DFT results

SiOCH model surface of methylated a-SiO2 (2.8 Si-CH3/nm², 1.4 OH/nm²), reaction OH* + imidazole → N2C3H3* + H2O, 1.45 nm² supercell
functional: r2SCAN+rVV10
remark: this method missed its lab check on barriers; one patch of a glass that a learned potential made; the slab may have a lower form
activation barrier (from the adsorbed state): 2.40 eV
transition-state energy (relative to the separated reactants): 1.32 eV

H-capped silicon (100)-(2×1) surface, one H on each atom of the dimers, reaction Hacac → acac* + H* (by O-H scission, opening one of the surface's Si-Si bonds; Hacac = acetylacetone (enol)), 1.18 nm² supercell
functional: optB88-vdW//r2SCAN+rVV10
remark: r2SCAN+rVV10 missed its lab check on barriers; the saddle may be that of another motion
activation barrier (from the adsorbed state): 1.27 eV
transition-state energy (relative to the separated reactants): 0.75 eV